Calculated properties

alpha-Al2O3 (R-3c), Mg on Al's site next to Y on Al's site, charge 0, spin 1/2, about C1 symmetry, nucleus: O with 3 Al at 1.87 to 1.97 Å and 1 Mg at 2.30 Å, with the most spin | r2SCAN on HSE06 geometries | ¹⁷O quadrupolar coupling constant CQ -8.30 MHz | integrated spin magnetization in the atom's Voronoi volume 0.530 electrons
monoclinic HfO2, (Mg_Hf + C_O) complex, charge 0, spin 1, on the O site with 3 Hf at a mean 2.08 Å, about C1 symmetry, nucleus: O with 3 Hf at 2.02 to 2.11 Å, 2.73 Å from the atom with the most spin | r2SCAN on HSE06 geometries (remark: the ground state is unsure; the sign means little, as η is near 1) | ¹⁷O quadrupolar coupling constant CQ -0.68 MHz
ordered Hf0.5Zr0.5O2 (Pc, monoclinic), (Mg_Hf + La_Hf) complex, polar orthorhombic phase, Hf and Zr in alternate (001) planes, charge 0, spin 1/2, about C1 symmetry, nucleus: O with 2 Zr at 2.09 to 2.10 Å, 1 O at 2.15 Å and 1 Hf at 2.58 Å, with the most spin | r2SCAN on HSE06 geometries (remark: a lower, rearranged state exists) | ¹⁷O quadrupolar coupling constant CQ -8.86 MHz | integrated spin magnetization in the atom's Voronoi volume 0.570 electrons
baddeleyite (ZrO2), (La_Zr + La_Zr) complex, charge -1, spin 1/2, about C1 symmetry, nucleus: O with 2 Zr at 2.09 to 2.15 Å and 2 La at 2.39 to 2.40 Å, 2.52 Å from the atom with the most spin | DFT-HSE06 (remark: this charge is never the stable one; the sign means little, as η is near 1) | ¹⁷O quadrupolar coupling constant CQ -1.19 MHz | quadrupole asymmetry parameter 0.97
HfSiO4 (I41/amd), P on Si's site next to Si on Hf's site, charge 0, spin 1/2, about C1 symmetry, nucleus: O with 1 Si at 1.62 Å and 1 Hf at 2.18 Å, 2.3 Å from the atom with the most spin | r2SCAN on HSE06 geometries | ¹⁷O quadrupolar coupling constant CQ 3.19 MHz | integrated spin magnetization in the atom's Voronoi volume 0.071 electrons
monoclinic Ga2O3, (Zn_Ga + Fe_Ga) complex, charge +2, spin 3, on the Ga site with 4 O at a mean 1.84 Å and the Ga site with 6 O at a mean 2.00 Å, about C1 symmetry, nucleus: O with 3 Ga at 1.87 to 2.04 Å, 5.77 Å from the atom with the most spin | r2SCAN on HSE06 geometries (remark: the ground state is unsure; the sign means little, as η is near 1) | ¹⁷O quadrupolar coupling constant CQ 0.70 MHz
sinoite (Si2N2O), Cr_Si defect, charge +1, spin 1/2, about C1 symmetry, nucleus: O with 1 Si at 1.65 Å and 1 Cr at 1.70 Å, 1.7 Å from the atom with the most spin | r2SCAN on HSE06 geometries | ¹⁷O quadrupolar coupling constant CQ -3.78 MHz | integrated spin magnetization in the atom's Voronoi volume 0.013 electrons
α-quartz SiO2 (P3221, trigonal), (Zr_Si + Hf_Si) complex, charge -1, spin 1/2, about C1 symmetry, nucleus: O with 1 Si at 1.58 Å and 1 Hf at 1.95 Å, 3.7 Å from the atom with the most spin | r2SCAN on HSE06 geometries (remark: a lower, rearranged state exists) | ¹⁷O quadrupolar coupling constant CQ -2.79 MHz | integrated spin magnetization in the atom's Voronoi volume 0.061 electrons
tetragonal TiSrO3 (I4/mcm, tetragonal), Os_Ti defect, charge +3, spin 1/2, about C1 symmetry, nucleus: O with 1 Os at 1.87 Å, 1 Ti at 2.16 Å and 2 Sr at 2.81 to 2.82 Å, 1.87 Å from the atom with the most spin, mean of 2 alike | PBEsol on HSE06 geometries (remark: some of the distortion may be the host's own; the sign means little, as η is near 1) | ¹⁷O quadrupolar coupling constant CQ 2.90 MHz
rutile TiO2 (P42/mnm), F on O's site next to F on O's site, charge 0, spin 1, about C2 symmetry, nucleus: O with 3 Ti at 1.86 to 2.03 Å, 2.03 Å from the atom with the most spin, mean of 2 alike | r2SCAN on HSE06 geometries (remark: the sign means little, as η is near 1) | ¹⁷O quadrupolar coupling constant CQ -1.20 MHz
MgO (Fm-3m), Al on Mg's site next to Ti on Mg's site, charge 0, spin 3/2, about C2v symmetry, nucleus: O with 1 Al at 1.91 Å, 4 Mg at 2.02 to 2.33 Å and 1 Ti at 2.23 Å, 2.23 Å from the atom with the most spin, mean of 2 alike | r2SCAN on HSE06 geometries | ¹⁷O quadrupolar coupling constant CQ -1.69 MHz | integrated spin magnetization in the atom's Voronoi volume 0.063 electrons
B4 zinc oxide, technetium-on-zinc substitution, charge +3, spin 1, about C3v symmetry, nucleus: O with 4 Zn at 1.93 to 1.99 Å, 3.98 Å from the atom with the most spin, mean of 6 alike | r2SCAN on HSE06 geometries | ¹⁷O quadrupolar coupling constant CQ -0.32 MHz | integrated spin magnetization in the atom's Voronoi volume 0.004 electrons
rutile SnO2 (P42/mnm, tetragonal), Mn_Sn defect, charge +1, spin 2, about C2v symmetry, nucleus: O with 1 Mn at 1.85 Å and 2 Sn at 2.11 Å, 1.85 Å from the atom with the most spin | r2SCAN on HSE06 geometries | ¹⁷O quadrupolar coupling constant CQ 6.42 MHz | integrated spin magnetization in the atom's Voronoi volume 0.043 electrons